Computed values

With DD-r2SCAN, we obtain for an oxygen dopant on an arsenic site in gallium arsenide (GaAs) (μ_tot(q = 0) = 1 μB, μ_tot(q = -1) = 0 μB) (remark: one charge is never the lowest (negative U)) a mass-weighted atomic displacement between the relaxed 0 and -1 charge states of 10.78 amu^½ Å and a maximum ionic displacement between the 0 and -1 charge states of 1.04 angstrom.
Calculations on an extra Ni atom in amorphous La2Si2O7 (charge +1, mean over cells) with PBEsol on r2SCAN geometries (remark: not checked against measurements; a learned potential made the glass; may be too low, as a lower state was found; a lower path may be missing) yield a migration barrier over 10 Å from the lowest-energy site of 1.70 eV.
With PBEsol, we obtain for CoFe intermetallic (No. 221) (under uniaxial tension along [110], all other stress components relaxed) (remark: past the first instability in PBEsol) a ΔV/V_0 at 15% tensile strain of 8.3 %, a ΔV/V_0 at 17.5% tensile strain of 9.9 %, a ΔV/V_0 at 20% tensile strain of 11.4 %, a ΔV/V_0 at 22.5% tensile strain of 13.1 %, a ΔV/V_0 at 25% tensile strain of 14.9 % and a ΔV/V_0 at 27.5% tensile strain of 16.3 %.
With r2SCAN, we obtain for C on O's site next to W on Hf's site in HfZrO4 (Pc) (polar orthorhombic phase, Hf and Zr in alternate (001) planes, charge 0, on the O site with 2 Hf at 2.04 to 2.13 Å and 1 Zr at 2.17 Å, atom: C with 1 W at 1.78 Å, 1 Hf at 2.28 Å and 1 Zr at 2.31 Å, part of the defect) a net Bader charge on C in the ground state of -1.25 e.
With rev-vdW-DF2, we obtain for AlH3(N(CH3)3) adsorbed on Al/Ir-terminated IrAl(110) precovered with 3.9 Al per nm² (supercell area of 1.02 nm²) (remark: the surface itself rearranges) a net adsorbate charge (Bader partitioning of the electron density) of -0.38 e, an adsorption-induced work function shift Δφ of -1.17 eV and a highest-frequency harmonic mode of the adsorbate of 3054 cm-1.
With PBEsol ΔSCF on r2SCAN+rVV10 geometries, we obtain for a C atom (bonded to 3 H and O) of intact adsorbed MeOH on hydroxylated β-Ga2O3(010), with 5.8 terminal OH and 5.8 bridging OH per nm² (coverage 0.73 per nm²) (remark: its lab check passed, but had no case like this) a binding energy E_b of the carbon 1s level with respect to the vacuum level of the surface without adsorbates (calibrated to one measured line) of 291.78 eV.
With r2SCAN on HSE06 geometries, we obtain for the complex formed by a titanium dopant on a silicon site and a fluorine dopant on a carbon site in 4H-SiC (No. 186) (4H polytype, charge 0, spin 1/2, on the hexagonal site of Si and the quasi-cubic site of C, about Cs symmetry, nucleus: F with 1 Si at 1.62 Å and 1 Ti at 2.02 Å, part of the defect, 2.02 Å from the atom with the most spin) (remark: in a test radical the isotropic part was over 25% off the all-electron value) an isotropic ¹⁹F hyperfine coupling constant of 90.8 MHz and a ¹⁹F axial hyperfine parameter (A∥ − a_iso)/2 of 64.9 MHz.
Calculations on the ligand transfer F* + Si(CH3)3(NMe2) → NMe2* + SiF(CH3)3, which hands NMe2 to a top Hf atom (originally bonded to 6 F) on (100)-oriented HfF₄ surface (1.52 nm² supercell) with RPBE//r2SCAN+rVV10 (remark: not checked against measurements) yield a pre-reaction adsorption energy, negative for a bound state of 0.26 eV, a reaction energy from the separated reactants to the separated products of -0.03 eV, a reaction energy from the separated reactants to the adsorbed products, before desorption of 0.65 eV and an energy of the desorbed gaseous product relative to its adsorbed state of -0.68 eV.